compound, symmetry, theory, result
Fe3Co5, "R-3m, No. 166", r2SCAN meta-GGA, Im ε_inter at ħω = 0.5 eV 22; Im ε_inter at ħω = 0.75 eV 18; Im ε_inter at ħω = 1 eV 15; Im ε_inter at ħω = 1.25 eV 10; Im ε_inter at ħω = 1.5 eV 14; Im ε_inter at ħω = 2 eV 16
La4RhPSe2, P2/m, r2SCAN+rVV10, Im ε_inter at ħω = 3 eV 9.0; Im ε_inter at ħω = 5 eV 8.5
Ca2Ni4InGe3, "P-4m2, No. 115", r2SCAN meta-GGA, Im ε_inter at ħω = 0.5 eV 79; Im ε_inter at ħω = 0.75 eV 46; Im ε_inter at ħω = 1 eV 29; Im ε_inter at ħω = 1.25 eV 23; Im ε_inter at ħω = 1.5 eV 15; Im ε_inter at ħω = 2 eV 13
YPd4In2Ga, "R-3m, No. 166", r2SCAN meta-GGA, Im ε_inter at ħω = 3 eV 9.6; Im ε_inter at ħω = 5 eV 6.1
Sc2PBr2, "P-3m1, No. 164", r2SCAN+rVV10, Im ε_inter at ħω = 0.5 eV 0.01; Im ε_inter at ħω = 0.75 eV 0.19; Im ε_inter at ħω = 1 eV 0.22; Im ε_inter at ħω = 1.25 eV 0.12; Im ε_inter at ħω = 1.5 eV 0.13; Im ε_inter at ħω = 2 eV 5.1
WMoC2, Imm2, r2SCAN meta-GGA, Im ε_inter at ħω = 0.5 eV 25; Im ε_inter at ħω = 0.75 eV 20; Im ε_inter at ħω = 1 eV 18; Im ε_inter at ħω = 1.25 eV 17; Im ε_inter at ħω = 1.5 eV 23; Im ε_inter at ħω = 2 eV 19
Rh3P2, "P-4m2, No. 115", r2SCAN meta-GGA, Im ε_inter at ħω = 3 eV 20; Im ε_inter at ħω = 5 eV 9.5
ScZrN, "P-6m2, No. 187", r2SCAN meta-GGA, Im ε_inter at ħω = 0.5 eV 52; Im ε_inter at ħω = 0.75 eV 38; Im ε_inter at ħω = 1 eV 34; Im ε_inter at ħω = 1.25 eV 30; Im ε_inter at ħω = 1.5 eV 17; Im ε_inter at ħω = 2 eV 18
Ni5Ga2Sn, "I4/mmm, No. 139", r2SCAN meta-GGA, Im ε_inter at ħω = 0.5 eV 57; Im ε_inter at ħω = 0.75 eV 76; Im ε_inter at ħω = 1 eV 50; Im ε_inter at ħω = 1.25 eV 32; Im ε_inter at ħω = 1.5 eV 21; Im ε_inter at ħω = 2 eV 15
Y2PdCu3Al4, "P-4m2, No. 115", r2SCAN meta-GGA, Im ε_inter at ħω = 0.5 eV 69; Im ε_inter at ħω = 0.75 eV 41; Im ε_inter at ħω = 1 eV 28; Im ε_inter at ħω = 1.25 eV 19; Im ε_inter at ħω = 1.5 eV 17; Im ε_inter at ħω = 2 eV 8.5
CaZn10In, Pmmm, r2SCAN meta-GGA, Im ε_inter at ħω = 0.5 eV 105; Im ε_inter at ħω = 0.75 eV 91; Im ε_inter at ħω = 1 eV 61; Im ε_inter at ħω = 1.25 eV 45; Im ε_inter at ħω = 1.5 eV 36; Im ε_inter at ħω = 2 eV 23
Ta6Ga5, "P63/mmc, No. 194", r2SCAN meta-GGA, Im ε_inter at ħω = 3 eV 16; Im ε_inter at ħω = 5 eV 11
ScNbRu2, "P4/mmm, No. 123", r2SCAN meta-GGA, Im ε_inter at ħω = 3 eV 21; Im ε_inter at ħω = 5 eV 17
LaRhAg2, "I4/mmm, No. 139", r2SCAN meta-GGA, Im ε_inter at ħω = 3 eV 16; Im ε_inter at ħω = 5 eV 8.7
MnCuAu2, "P4/mmm, No. 123", r2SCAN meta-GGA, Im ε_inter at ħω = 0.5 eV 37; Im ε_inter at ħω = 0.75 eV 28; Im ε_inter at ħω = 1 eV 18; Im ε_inter at ħω = 1.25 eV 10; Im ε_inter at ħω = 1.5 eV 6.5; Im ε_inter at ħω = 2 eV 7.5
NbCrB, "Pnma, No. 62", r2SCAN meta-GGA, Im ε_inter at ħω = 3 eV 22; Im ε_inter at ħω = 5 eV 13
Mg3RhIn3Ge2, "P-62m, No. 189", r2SCAN meta-GGA, Im ε_inter at ħω = 3 eV 20; Im ε_inter at ħω = 5 eV 6.0
VRu2Ir6, "C2/m, No. 12", r2SCAN meta-GGA, Im ε_inter at ħω = 0.5 eV 233; Im ε_inter at ħω = 0.75 eV 115; Im ε_inter at ħω = 1 eV 77; Im ε_inter at ħω = 1.25 eV 61; Im ε_inter at ħω = 1.5 eV 55; Im ε_inter at ħω = 2 eV 43
BaAuTe2, "I-42d, No. 122", r2SCAN+rVV10, Im ε_inter at ħω = 0.5 eV 15; Im ε_inter at ħω = 0.75 eV 3.0; Im ε_inter at ħω = 1 eV 2.0; Im ε_inter at ħω = 1.25 eV 3.1; Im ε_inter at ħω = 1.5 eV 11; Im ε_inter at ħω = 2 eV 5.2
SrPdSn2Ge, "I4mm, No. 107", r2SCAN meta-GGA, Im ε_inter at ħω = 3 eV 15; Im ε_inter at ħω = 5 eV 5.3
hcp zinc, "P63/mmc, No. 194", r2SCAN meta-GGA, Im ε_inter at ħω = 3 eV 13; Im ε_inter at ħω = 5 eV 1.5
Zr3PtAl3Ge2, P-62m, r2SCAN meta-GGA, Im ε_inter at ħω = 3 eV 20; Im ε_inter at ħω = 5 eV 11
TiPt2Zn2Ga, "Pmc21, No. 26", r2SCAN meta-GGA, Im ε_inter at ħω = 0.5 eV 65; Im ε_inter at ħω = 0.75 eV 46; Im ε_inter at ħω = 1 eV 28; Im ε_inter at ħω = 1.25 eV 34; Im ε_inter at ħω = 1.5 eV 28; Im ε_inter at ħω = 2 eV 20
CaMg3Ni, "Cmmm, No. 65", r2SCAN meta-GGA, Im ε_inter at ħω = 0.5 eV 77; Im ε_inter at ħω = 0.75 eV 39; Im ε_inter at ħω = 1 eV 29; Im ε_inter at ħω = 1.25 eV 19; Im ε_inter at ħω = 1.5 eV 17; Im ε_inter at ħω = 2 eV 15
In2Ga4Bi, "P2/m, No. 10", r2SCAN meta-GGA, Im ε_inter at ħω = 0.5 eV 143; Im ε_inter at ħω = 0.75 eV 103; Im ε_inter at ħω = 1 eV 86; Im ε_inter at ħω = 1.25 eV 60; Im ε_inter at ħω = 1.5 eV 46; Im ε_inter at ħω = 2 eV 24
Hf2IrPt5, "Pbam, No. 55", r2SCAN meta-GGA, Im ε_inter at ħω = 3 eV 30; Im ε_inter at ħω = 5 eV 12
MnNi6Al, P4/mmm, r2SCAN meta-GGA, Im ε_inter at ħω = 3 eV 13; Im ε_inter at ħω = 5 eV 6.8
ordered HgTe0.5S0.5, "P-4m2, No. 115", r2SCAN+rVV10, Im ε_inter at ħω = 3 eV 7.3; Im ε_inter at ħω = 5 eV 9.6
HfTiCu, "P4/mmm, No. 123", r2SCAN meta-GGA, Im ε_inter at ħω = 3 eV 12; Im ε_inter at ħω = 5 eV 10
MgZrGa2, "P4/mmm, No. 123", r2SCAN meta-GGA, Im ε_inter at ħω = 0.5 eV 17; Im ε_inter at ħω = 0.75 eV 19; Im ε_inter at ħω = 1 eV 18; Im ε_inter at ħω = 1.25 eV 16; Im ε_inter at ħω = 1.5 eV 16; Im ε_inter at ħω = 2 eV 24
PrNiIn4, Cmcm, r2SCAN meta-GGA, Im ε_inter at ħω = 0.5 eV 73; Im ε_inter at ħω = 0.75 eV 50; Im ε_inter at ħω = 1 eV 42; Im ε_inter at ħω = 1.25 eV 34; Im ε_inter at ħω = 1.5 eV 30; Im ε_inter at ħω = 2 eV 26
V2Mn3Ga3, "Immm, No. 71", r2SCAN meta-GGA, Im ε_inter at ħω = 3 eV 20; Im ε_inter at ħω = 5 eV 10